{"compound": "SiO₂(101) (α-cristobalite, 4.9 single silanols/nm²)", "system": "band of the C-C stretch of CH bonded to two C and Ru (mixed with the bend of CH bonded to two C and Ru; the higher in wavenumber of 2 such; 2 modes per cell) at the reacting site before the step O-Ru(C5H5)* + H2O + H2O → O-Ru(OH)* + CpH + H2O (earlier: RuCp2 binds at O-H and loses Cp as CpH), supercell cross-section 1.6 nm²", "method": "rev-vdW-DF2", "mean length of the stretching bonds [Å]": 1.442}